With AFQMC on cohesion (against r²SCAN), we obtain for trigonal AlGeO3 [P-31m] an auxiliary-field quantum Monte Carlo correction to the cohesive energy of 0.03 eV atom⁻¹.
With HSE06, we obtain for LiAlTe2 [I-42d] an average volume per atom of 30 Å³ per atom.
With r²SCAN+rVV10, we obtain for tetragonal HgMn4Te4 [I4/mmm] a bulk elastic modulus of 18 GPa.
Calculations on trigonal anhydrous calcium sulfate [P-3] with DD-r²SCANH yield a DD-r2SCANH minimum direct gap minus fundamental gap of 0.18 eV.
Calculations on the tetragonal chromium thiochloride (130) surface [I41/a] with r²SCAN+rVV10 yield a specific surface energy of 0.7 J/m2.
With PBEsol, we obtain for LiFe3PdAl5 [R3m] a bulk elastic modulus of 148 GPa.
With r²SCAN+rVV10, we obtain for Cs4CuGaPo4 [I222] a theoretical E_gap of 1.2 eV.
With r²SCAN+rVV10, we obtain for tetragonal MnZn2Ga2P4 [P-421m] an average volume per atom of 19 Å³ per atom.
With r2SCAN, we obtain for monoclinic Cu3NbO4 [C2/c] a formation energy per atom of -1.5 eV atom⁻¹.
Calculations on monoclinic CuNi2O4 [C2/c] with r²SCAN+U yield an E_hull (compound itself excluded from the hull) of 54 meV per atom.
With r2SCAN, we obtain for MnFe2PtB2 [I41md] an average volume per atom of 10 Å³ per atom.
Calculations on monoclinic Sn2O(SeO3) [C2/m] with r²SCAN+rVV10 yield a net spin moment of 0.0 μB per atom.
With r2SCAN, we obtain for tetragonal MgTi2Au [P4/nmm] a largest local moment of 0.91 Bohr magnetons, a μ0M of 0.00 T, an absolute DOS spin polarization at EF of 0.00 % and an energy change from FM to the most stable non-FM ordering of -41 meV per magnetic atom.
Calculations on tetragonal MnHf2MoN2 [P4mm] (double counting: following, bands: pbesol, kelvin: 600) with PBEsol+DMFT at 600 K, paramagnetic yield a PM-state E_gap (DMFT) of 0.0 eV, a m*/m_band (DMFT) of 1.25, a DMFT electronic specific heat coefficient per formula unit of 6.9 mJ/(mol K²), a DMFT local moment m_loc on long timescales of 0.37 Bohr magnetons and a DMFT instantaneous local magnetic moment of 1.98 Bohr magnetons.
With r2SCAN, we obtain for the (201) surface of Pa2ZnSi2 [P4/mbm] a specific surface energy of 1.5 J/m2.
With r2SCAN, we obtain for the (100) surface of Rh2S3 [Pbcn] a specific surface energy of 0.8 J/m2.
Calculations on tetragonal Cs2TlMnBr3Cl3 [I4/mmm] with HSE06 yield a net spin moment of 0.0 μB per atom.
Calculations on Ge2TeSe [R-3m] with r²SCAN+rVV10 yield a formation energy per atom of -0.1 eV atom⁻¹.
Calculations on hexagonal LuAl3O6 [P63/m] with r2SCAN yield a theoretical E_gap of 3.5 eV.
With r²SCAN+rVV10, we obtain for tetragonal Ag2HgGeTe4 [I-4] a shear modulus of elasticity of 14 GPa and a Young's modulus of 37 GPa.
With r²SCAN+rVV10, we obtain for monoclinic K7P3 [P21/m] an average volume per atom of 34 Å³ per atom.
Calculations on rhombohedral ScZrS2 [R-3m] with r²SCAN+rVV10 yield a formation energy per atom of -1.9 eV atom⁻¹.
With r2SCAN, we obtain for monoclinic Zr3Pt4Sb4 [Cm] a formation energy per atom of -1.0 eV atom⁻¹.
With r2SCAN, we obtain for B2CO [Pmn21] a formation energy per atom of -1.0 eV atom⁻¹.
With r2SCAN, we obtain for MgCu2-type lanthanum dialuminide a bulk elastic modulus of 70 GPa. When it is measured, the bulk modulus is 69 GPa.
With HSE06, we obtain for wurtzite AlN [P63mc] a theoretical E_gap of 5.6 eV. When it is measured, the band gap is 6.2 eV (2H, direct).
With r2SCAN, we obtain for rhombohedral Mg3MnO4 [R-3m] a formation energy per atom of -2.7 eV atom⁻¹.
Calculations on the orthorhombic CoRhGe (100) surface [Cmcm] with r2SCAN yield a workfunction of 4.6 eV.
Calculations on orthorhombic YAlAs2 [Pmn21] with r²SCAN+rVV10 yield an average volume per atom of 24 Å³ per atom.
With r2SCAN, we obtain for the cubic Cs4AgI3 (211) surface [Im-3m] a specific surface energy of 0.1 J/m2.
With r²SCAN+rVV10, we obtain for Tl9InTe6 [I4/m] a net spin moment of 0.0 μB per atom.
Calculations on tetragonal Ti2CrZnAl4 [P4/mmm] with PBEsol yield a bulk elastic modulus of 128 GPa.